Computed values

r2SCANh run on Tl3InSb2Te2Se4 in P-3m1 finished: computed band gap = 0.7 eV
r2SCAN+rVV10 run on Mg2CdAs2 in Fdd2, (010) surface plane finished: surface energy = 0.6 J/m2
DFT-r2SCAN run on Ta2IrAl3 in P63/mmc, (21-30) surface plane finished: work function = 4.1 eV
DFT-r2SCAN run on BaLaPd2O4 in P4/mmm finished: formation energy = -2.1 eV/atom